Q: What does r2SCAN give for CaY2Ni2 in R-3m?
A: The average volume per atom is 26.9 Å³ per atom.

Q: What does Boltzmann transport at a constant relaxation time (r2SCAN's bands fitted to HSE06's, with spin-orbit coupling) give for TlGaTeS in Fmmm (temperature: 900, bands: hse06, doping: 19)?
A: The S (n_e = 10¹⁹ cm⁻³, T = 900 K, constant τ) is -345 μV K⁻¹, the m*_cond (10¹⁹ electrons/cm³, 900 K) is 0.43 m_e, the N_v*K* (n-type, 10¹⁹ cm⁻³, 900 K) is 1.7, the power factor S²σ at optimal electron doping at 900 K for a relaxation time of 10 fs is 26.7 μW/(cm K²), the doping-optimised n-type power factor along the most favourable axis at 900 K for a 10 fs scattering time is 49.1 μW/(cm K²) and the peak σS² along the most favorable axis relative to σS² along the least favorable axis at equal n-type doping (900 K) is 7.5.

Q: What does r2SCAN+rVV10 give for CdGe6Te7 in R3m?
A: The formation energy per atom is -0.08 eV/atom.

Task: estimate the r2SCAN result for NaZnSb in P4/nmm.
Answer: magnetic moment per atom 0.00 μB/atom